Simulation summary

With PBE, we obtain for the Li$_{2}$TaNbO$_{6}$ (11$\bar{2}$0) surface (R$\bar{3}$, no. 148) (10.4 Å thick layer) (remark: doubtful: the cells may differ in a second way, such as a distortion that only some of them made, so their differences needn't come from the stated change) an ionization energy of 6.8 eV. With PBE+rVV10L, we obtain for a sheet of MoSeTe (R3m, no. 160) (1L) (remark: doubtful: it includes the strain energy of another functional's geometry) a formation energy of -0.4 eV/atom.